Simulation summary

When amorphous Nb51Ti27La22 oxide is calculated with r2SCAN+rVV10 (remark: a learned potential made the glass), the harmonic heat capacity (100 K) is 0.199 J/(g K), the harmonic heat capacity (150 K) is 0.298 J/(g K), the harmonic heat capacity (200 K) is 0.374 J/(g K), the harmonic heat capacity (250 K) is 0.430 J/(g K), the harmonic heat capacity (300 K) is 0.472 J/(g K) and the harmonic heat capacity (400 K) is 0.526 J/(g K).
When amorphous Si0.62Al0.2B0.12P0.06O1.87 is calculated with r2SCAN+rVV10 (remark: a learned potential made the glass), the harmonic heat capacity (500 K) is 0.996 J/(g K) and the harmonic heat capacity (600 K) is 1.06 J/(g K).
When amorphous Se0.4Ge0.37As0.23 is calculated with r2SCAN+rVV10 (remark: a learned potential made the glass), the harmonic heat capacity (100 K) is 0.222 J/(g K), the harmonic heat capacity (150 K) is 0.269 J/(g K), the harmonic heat capacity (200 K) is 0.292 J/(g K), the harmonic heat capacity (250 K) is 0.305 J/(g K), the harmonic heat capacity (300 K) is 0.312 J/(g K) and the harmonic heat capacity (400 K) is 0.319 J/(g K).
We ran r2SCAN+rVV10 on Sn0.57In0.2Ga0.14Al0.09O1.785 glass (remark: a learned potential made the glass) and found that its harmonic heat capacity (500 K) is 0.470 J/(g K) and its harmonic heat capacity (600 K) is 0.486 J/(g K).